DFT results

BiCuP2Se6 (R-3) was studied in r2SCAN+rVV10 shifted to the HSE06 gap, where its ordinary index no at 589 nm (E ⊥ c) equals 3.78 and its refractive index at 589 nm for light polarized along c equals 3.08.
Ba2CrNbO6 (Fm-3m) was studied in HSE06, where its calculated energy band gap equals 3.51 eV.
LaAg(IO3)4 (Cc) was studied in r2SCAN+rVV10, where its average Bader charge of Ag equals 0.75 e, its average Bader charge of La equals 2.31 e, its average Bader charge of I equals 2.70 e and its average Bader charge of O equals -1.16 e.
Sr2LaInSe5 (Cmc21) was studied in r2SCAN+rVV10, where its ∂Eg/∂p equals 4.3 meV/GPa, its calculated volumetric deformation potential of the energy gap equals -0.17 eV, its calculated V(∂Eg^dir/∂V) equals -0.17 eV and its bulk modulus (K) equals 38.9 GPa.
Within r2SCAN+rVV10, GaTe2Y3 (Immm) is found to have an interband contribution to ε2 at 3 eV of 8.1 and an interband contribution to ε2 at 5 eV of 6.9.
Cu3La8O16 (P1) was studied in r2SCAN, where its mean La Bader volume equals 17.7 Å^3, its mean Cu Bader volume equals 7.7 Å^3 and its mean O Bader volume equals 12.7 Å^3.
AlFr2H6Tl (Fm-3m) was studied in r2SCAN shifted to the HSE06 gap, where its α at 589 nm (direct transitions only) equals 0.00 per μm and its η_max of an ideal 0.5 μm thick solar cell (direct transitions only) equals 4.7 %.
Au2In2NiPdZr2 (P-4m2) was studied in r2SCAN, where its reflectivity for light of wavelength 450 nm equals 45 %, its reflectivity for light of wavelength 550 nm equals 44 %, its reflectivity for light of wavelength 633 nm equals 44 % and its reflectivity for light of wavelength 650 nm equals 45 %.
CrPd6Pt (P4/mmm) was studied in r2SCAN, where its atomic volume equals 14.8 Å3/atom.
Within r2SCAN, In4MgPt2 (R-3m) is found to have a ħω_p of 5.79 eV, a root-mean-square Fermi velocity of 8.55 ×10⁵ m/s, a resistivity–mean free path product (ρλ) of 13.3 ×10⁻¹⁶ Ω m², a smallest principal plasma frequency of 3.78 eV, a max. plasma freq. of 6.57 eV and a resistivity × MFP along the best axis of 10.8 ×10⁻¹⁶ Ω m².
AsBa2BiSn (P21/m) was studied in r2SCAN+rVV10, where its formation enthalpy equals -0.96 eV atom⁻¹.
Within r2SCAN+rVV10, AuBrI2Rb (C2/m) is found to have a nearest-neighbour bond length d(Au–Br) of 2.45 Å, a nearest-neighbour bond length d(Au–I) of 2.68 Å and a nearest-neighbour bond length d(Rb–Br) of 3.48 Å.
Within r2SCAN shifted to the HSE06 gap, N2SnSr (I-42d) is found to have a calculated absorption onset relative to the band gap of 0.05 eV, a direct absorption edge (α = 10 μm⁻¹) of 3.37 eV, an α at 589 nm (direct transitions only) of 0.00 per μm and a η_max of an ideal 0.5 μm thick solar cell (direct transitions only) of 16.6 %.
SrAu10In (Pmmm) was studied in r2SCAN, where its atomic volume equals 21.0 Å3/atom.
Cs4Bi2MnCl12 (R-3m) was studied in r2SCAN+U+rVV10, where its effective mass of electrons in the (001) plane equals 0.64 m_0 and its electron mass parallel to the c-axis equals 1.7 m_0.
Within r2SCAN, Cd4Cs3F12 (Im-3m) is found to have a Re(ε) at 633 nm of 1.4 and an imaginary permittivity ε″ at 633 nm of 0.05.
Within r2SCAN, PdTeO4 (Pbcn) is found to have an electron effective mass m* of 0.64 m_0.
BaO4Rb2Sn (I-4) was studied in r2SCAN + spin-orbit coupling, where its valence-band spin splitting equals 37 meV and its spin splitting of the conduction band equals 0.00 meV.
Within r2SCAN, GaLa2N3 (C2/c) is found to have a ∂Eg/∂p of 9.0 meV/GPa, a calculated volumetric deformation potential of the energy gap of -1.16 eV, a calculated V(∂Eg^dir/∂V) of -1.19 eV and a bulk modulus (K) of 129 GPa.
Within r2SCAN, Al2Ni3 (P63/mmc) is found to have an interband contribution to ε2 at 3 eV of 8.1 and an interband contribution to ε2 at 5 eV of 8.6.
I4K2RbTl (P2/m) was studied in r2SCAN+rVV10, where its energy separation between the two highest valence bands equals 0.42 eV.
Within r2SCAN, MoRu6Ga5 (Immm) is found to have an interband contribution to ε2 at 0.5 eV of 53, an interband contribution to ε2 at 0.75 eV of 41, an interband contribution to ε2 at 1 eV of 31, an interband contribution to ε2 at 1.25 eV of 23, an interband contribution to ε2 at 1.5 eV of 21 and an interband contribution to ε2 at 2 eV of 23.
Within r2SCAN, C2SbSnV4 (P-6m2) is found to have a spontaneous magnetization of 0.013 T and a P(EF) of -15 %.
Within r2SCAN, Ca2LaOSn (P4/mmm) is found to have a N(EF) of 0.58 per eV per atom.